ordered Ga0.5Al0.5BAs2 (space group P1) was studied in GGA-PBEsol, where its formation energy equals 0.0 eV/atom.
C12H16Cl2AgN4O2 (space group P-1) was studied in r²SCAN (remark: doubtful: it includes the strain energy of another functional's geometry), where its formation energy equals -0.2 eV/atom.
MoPtO4 (space group P-1) was studied in MS-PBEl (remark: doubtful: it includes the strain energy of another functional's geometry), where its formation energy equals -1.0 eV/atom.
Within HSE, ordered Cd0.25Hg0.5Zn0.25S (space group Ama2) is found to have a formation energy of -0.5 eV/atom.
ordered Hf2Fe2AuRhAl0.5In1.5 (space group Fmm2) was studied in GGA-PBEsol (remark: doubtful), where its formation energy equals -0.4 eV/atom.
Au2SiO3 (space group P2_1/m) was studied in r2SCAN+D3(BJ) (remark: doubtful: it includes the strain energy of another functional's geometry), where its formation energy equals -1.2 eV/atom.
ordered PtSSe0.5Te0.5 (space group P1) (ordering with P1 symmetry, 50% of pairs unlike) was studied in PET-OMAD-S (machine-learned potential) (remark: doubtful: it includes the strain energy of another functional's geometry), where its formation energy equals -0.4 eV/atom.
Within WC, Ga2Tl3Na3N6 (space group P-6) (remark: doubtful: it includes the strain energy of another functional's geometry) is found to have a formation energy of 0.4 eV/atom.